{"compound": "La3TiAl2O9", "space_group": "#65", "system": "+1.6% biaxial strain in the (001) plane", "method": "LAK", "calculated VBM–CBM gap [eV]": 0.00}
{"compound": "TiPdTe4", "space_group": "#10", "system": "on the lattice of TiFeTe4", "method": "DFT-LDA", "calculated VBM–CBM gap [eV]": 0.00}
{"compound": "Fe2Co3Ni3", "space_group": "#99", "system": "+1.5% biaxial strain in the (110) plane", "method": "DFT (PBEsol)", "calculated VBM–CBM gap [eV]": 0.00}
{"compound": "In2Ga3AlP6", "space_group": "#156", "system": "on the lattice of In2Ga3AlAs6", "method": "r²SCANh", "calculated VBM–CBM gap [eV]": 1.28}
{"compound": "β-Ge3N4", "space_group": "P63/m", "method": "MS2", "calculated VBM–CBM gap [eV]": 2.11}
{"compound": "In4Se3S", "space_group": "#156", "system": "P3m1 order with 17% unlike pairs", "method": "DFT-LDA", "calculated VBM–CBM gap [eV]": 0.21}
{"compound": "Cd2SeTe", "space_group": "R3m", "method": "r2SCAN meta-GGA", "calculated VBM–CBM gap [eV]": 0.65}
{"compound": "MgAl2SnO6", "space_group": "R32", "method": "HSE06@PBE", "calculated VBM–CBM gap [eV]": 3.30}
{"compound": "Hf2Sn2TeS3Se4", "system": "2D slab", "method": "HSE06@PBE", "calculated VBM–CBM gap [eV]": 0.54}
{"compound": "cubic PbTiO3", "space_group": "Pm-3m", "method": "HSEsol", "calculated VBM–CBM gap [eV]": 2.71}
{"compound": "SrC2-II", "space_group": "C2/c", "method": "HSEsol", "calculated VBM–CBM gap [eV]": 3.50}
{"compound": "SrPbTi2O6", "space_group": "#123", "experimental value": "Pb0.5Sr0.5TiO3 (alloy): optical gap 3.55 eV (film)", "method": "GW (G0W0@PBE)", "calculated VBM–CBM gap [eV]": 3.10}
{"compound": "Ge2YGaTe5", "space_group": "#160", "system": "on the lattice of Ge2BiGaTe5", "method": "rev-vdW-DF2", "calculated VBM–CBM gap [eV]": 0.00}
{"compound": "Hf2Ta5N7", "space_group": "#12", "method": "DFT (PBE)", "calculated VBM–CBM gap [eV]": 0.00}
{"compound": "BaZrAu4Al4", "space_group": "P4mm", "system": "at 8 GPa", "method": "optB88-vdW", "calculated VBM–CBM gap [eV]": 0.00}
{"compound": "strontium aluminum tantalate", "space_group": "#123", "system": "+1% uniaxial strain along [100]", "method": "DFT (PBEsol)", "calculated VBM–CBM gap [eV]": 1.12}
{"compound": "Al2PSb", "space_group": "#115", "method": "HSE06 hybrid DFT", "calculated VBM–CBM gap [eV]": 1.23}
{"compound": "cadmium chloride", "system": "2D slab", "method": "HSE06 hybrid DFT", "calculated VBM–CBM gap [eV]": 5.33}
{"compound": "zinc-blende ZnSe", "experimental value": "band gap 2.7 eV (bulk)", "method": "HSE06 hybrid DFT", "calculated VBM–CBM gap [eV]": 2.28}
{"compound": "CuCdSn2O6", "space_group": "#146", "method": "PBE+D3(BJ)", "calculated VBM–CBM gap [eV]": 0.00}
{"compound": "CaMg9Co2", "space_group": "P6/mmm", "system": "-1.6% uniaxial strain along [1-100]", "method": "DFT (PBEsol)", "calculated VBM–CBM gap [eV]": 0.00}
{"compound": "LiVNBr", "space_group": "#187", "system": "at 4 GPa", "method": "PBE+D3(BJ)", "calculated VBM–CBM gap [eV]": 0.00}
{"compound": "Ga5BP6", "space_group": "#8", "method": "HSE06@PBE", "calculated VBM–CBM gap [eV]": 1.87}
{"compound": "diiron silicide", "space_group": "#194", "system": "at 6 GPa", "method": "DFT-LDA", "calculated VBM–CBM gap [eV]": 0.00}
{"compound": "CaSrNF", "space_group": "#160", "system": "+1% biaxial strain in the (0001) plane, other dimensions held", "method": "HSE06@PBE", "calculated VBM–CBM gap [eV]": 2.87}
{"compound": "GaAlN2", "space_group": "#166", "system": "at 3 GPa", "method": "DFT-LDA", "calculated VBM–CBM gap [eV]": 2.43}
{"compound": "ScAlN2", "space_group": "P4/mmm", "system": "+1.6% biaxial strain in the (110) plane", "method": "WC", "calculated VBM–CBM gap [eV]": 0.62}
{"compound": "HgMgSe2", "space_group": "R3m", "method": "r2SCAN meta-GGA", "remark": "doubtful", "calculated VBM–CBM gap [eV]": 0.64}
{"compound": "Cd2PCl", "space_group": "#156", "method": "r²SCAN+D3(BJ)", "calculated VBM–CBM gap [eV]": 0.00}
{"compound": "La5YO9", "space_group": "P3m1", "system": "+1.5% biaxial strain in the (11-20) plane, other dimensions held", "method": "PBE0@PBE", "remark": "doubtful", "calculated VBM–CBM gap [eV]": 6.50}
{"compound": "Y2Sc2InN5", "space_group": "#160", "method": "r2SCAN meta-GGA", "calculated VBM–CBM gap [eV]": 0.98}
{"compound": "K2NaAsCl6", "space_group": "#225", "system": "at 2 GPa", "method": "GW (G0W0@PBE)", "calculated VBM–CBM gap [eV]": 4.89}